trigonal WTiSi₂C₄ (P3m1, no. 156), P3m1 ordering, 40% unlike pairs | r²SCAN | cell parameter a: 3.143 Å | c-axis length: 10.92 Å | D_calc: 5.970 g/cc | average nearest-neighbor distance: 1.931 Å
monoclinic PdAu₂ (C2/m, no. 12), -3.6% strain applied along the [010] axis | PBEsol+DMFT | calculated band gap: 0.00 eV
ζ-Mn₂N | HSE03 (remark: doubtful: it relaxed to a cell whose proportions differ from the given one's by over 8%) | calculated band gap: 0.00 eV
hexagonal LaAu₅ (P6/mmm, no. 191) | SCAN+rVV10 | formation energy per atom: -0.57 eV per atom
tetragonal Mg₂BeCo₅B₂ (P4/mbm, no. 127) | GGA-PBE | magnetic moment: 0.00 μ_B/atom
SrLiBi (P-6m2) | r²SCAN | mean atomic volume: 30.4 Å^3/atom
tetragonal La₂MnPd₃P₄ (P4̄m2, no. 115) | HISS (remark: not the ground state) | calculated band gap: 0.00 eV
triclinic Cd₂Zn₃Te₂O₃ (P1, no. 1) | HSE | mean atomic volume: 18.9 Å^3/atom
orthorhombic PuCoC₂ (Amm2, no. 38), (001) plane strained biaxially by +2.25%, remaining dimensions unchanged | GGA-PBEsol | minimum optical phonon frequency ω_min at the Γ point (imaginary modes negative): 157.7 1/cm
triclinic C₁₀H₁₂N₂O₈S₂ (P1̄, no. 2), (001) plane strained biaxially by +2%, remaining dimensions unchanged | r2SCANh | calculated minimum direct band gap: 4.689 eV
tetragonal Rh₄Ni₂In₂BC (I4/mmm, no. 139) | GGA-PBEsol | formation energy per atom: -0.27 eV per atom
C12H10I2ZnN2O4 (P-1) | rVV10 (remark: doubtful: the cell isn't fully relaxed) | effective mass of electrons: 2.93 m_0
SrGa6 (Pm-3m) | HSE | calculated band gap: 0.00 eV
monoclinic ordered Ta₀.₅Nb₁.₅PtSi₂ (Cm, no. 8), cell parameters taken from TaNb₃Ni₂Si₄ | r²SCAN | average nearest-neighbor distance: 2.392 Å | mean Pt-site bond distance (CN = 4): 2.298 Å
D022 NbPd₃, 2 GPa | WC | density of states N(E) averaged over approximately EF ± 0.2 eV: 0.477 states/eV per atom | Fermi-surface average of vF: 4.521 10⁵ m/s
monoclinic N (P2₁, no. 4) | r2SCAN+D3(BJ) | minimum first-shell coordination distance d_min of N: 1.107 Å | largest N–ligand distance in the first coordination shell: 1.107 Å